Simulation summary

Task: estimate the r2SCAN+SOC result for AlIn$_{2}$AsSb$_{2}$ (space group P3m1) ((0001) in-plane biaxial strain of -1%).
Answer: strain energy per atom 2.102 meV per atom and mean in-plane normal stress in the tension-positive convention -1.100 GPa

Task: estimate the r2SCAN+D3(BJ) result for Te2O3F2 (space group P-1) (-1% biaxial strain in the (001) plane).
Answer: strain energy per atom 0.694 meV per atom and mean in-plane normal stress in the tension-positive convention -0.791 GPa

Q: What does r²SCAN give for InTaO$_{4}$ (indium tantalate) (space group C2/m) (uniaxial [010] strain of -0.75%)?
A: The strain energy per atom is 0.588 meV per atom and the applied uniaxial stress (σ > 0 for tension) is -1.767 GPa.

Task: estimate the rev-vdW-DF2 result for C (carbon) (space group Fd$\bar{3}$m) (uniaxial [111] strain of -2.4%).
Answer: strain energy per atom 12.61 meV per atom and applied uniaxial stress (σ > 0 for tension) -30.03 GPa

Q: What does r²SCAN give for ScInAlN3 (space group P3m1) (-1.5% uniaxial strain along [1-100])?
A: The strain energy per atom is 2.806 meV per atom and the applied uniaxial stress (σ > 0 for tension) is -5.396 GPa.

Q: What does rVV10 give for rhombohedral antimony telluride (uniaxial [1$\bar{1}$00] strain of +1.6%)?
A: The strain energy per atom is 1.263 meV per atom and the applied uniaxial stress (σ > 0 for tension) is 0.747 GPa.

Task: estimate the r²SCAN result for wurtzite cadmium sulfide (space group P6$_{3}$mc) (uniaxial [1$\bar{1}$00] strain of +1.5%).
Answer: strain energy per atom 0.767 meV per atom and applied uniaxial stress (σ > 0 for tension) 0.740 GPa

Task: estimate the r²SCAN result for TiRb$_{2}$Cl$_{4}$Br$_{2}$ (space group I4/mmm) ((001)-plane biaxial strain: +2.4%, cell clamped out of plane).
Answer: strain energy per atom 3.071 meV per atom and mean in-plane normal stress in the tension-positive convention 0.645 GPa

Q: What does PET-MAD-S 1.6 (machine-learned potential) give for Cd3Hg2S4Te (space group Imm2) (+3% biaxial strain in the (100) plane)?
A: The strain energy per atom is 11.82 meV per atom and the mean in-plane normal stress in the tension-positive convention is 2.266 GPa.

Q: What does vdW-DF-cx give for AlN (space group F-43m) (+2.25% shear strain between [110] and [001])?
A: The strain energy per atom is 2.993 meV per atom and the τ$_{shear}$ is 4.023 GPa.

Task: estimate the PBEsol result for Ga$_{3}$RuCaLi (space group R3m) ((0001) in-plane biaxial strain of +1.5%) (remark: doubtful: two programs disagree under PBEsol).
Answer: strain energy per atom 3.444 meV per atom

Q: What does LAK give for InCsBr$_{2}$ (space group R$\bar{3}$m) ((0001) in-plane biaxial strain of +1.5%)?
A: The strain energy per atom is 0.911 meV per atom and the mean in-plane normal stress in the tension-positive convention is 0.242 GPa.